Computed values

| Formula | Space group | Functional | Remark | Energy difference ΔE with respect to the P42/m phase [meV per atom] |
|---|---|---|---|---|
| PdSe | Fm$\bar{3}$m, #225 | SCAN | doubtful: it includes the strain energy of another functional's geometry | 160.5 |